First-principles data

Ni2 Pd4 Te1 in P4/mmm was studied in r²SCAN, where its density equals 9.99 g/cm³, its energy above competing phases equals 93 meV/atom, its cohesive energy equals 4.07 eV/atom and its states at Fermi level equals 0.44 per eV per atom.